{"formula": "Cr5 Cu1", "sg": "P4/mmm, No. 123", "xc": "BEEF-vdW", "density of states within about 0.2 eV of the Fermi level [states/eV per atom]": 1.063}